Calculated properties

clean (111) surface of copper, reaction [C4H10O3P]* + MoCl5 → Cl* + [C4H10O3P]MoCl4* at a full inhibitor layer of butylphosphonic acid (bound by BuPO3H2 → PC4H10O3* + ½ H2; 5.4 per nm²), less one molecule per cell,, slab cell with a surface area of 1.48 nm²
functional: optB88-vdW//r²SCAN+rVV10
remark: not checked against measurements; the reference layer relaxed to a lower form
reaction energy to the adsorbed products, relative to the separated reactants: -0.29 eV